Calculations on Au7Zn (space group P2/m, monoclinic) (+1.5% strain along [010], no Poisson relaxation) with MACE-MPA-0 (machine-learned potential) yield an energy relative to the unstrained cell of 1.660 meV/atom and a uniaxial stress, positive in tension of 1.937 GPa.